## CoAl in Pm-3m, free-standing 2.99 nm thick (110) film, 15 atomic layers, 300 K, current along [001], by projection on atomic spheres
GGA-PBEsol results
fraction of the ballistic conductance carried by surface states (more than 75% of their weight within 5 Å of the surface): 24 %